An ordered monolayer of the alkyne C14H26 (R-C≡CH → RCC* + ½ H2, R = dodecyl) on bare Al(111) (4.84 molecules per nm², 1 per cell) was studied in BEEF-vdW on rev-vdW-DF2 geometries (remark: not checked against measurements), where its Φ_bare equals 4.32 eV.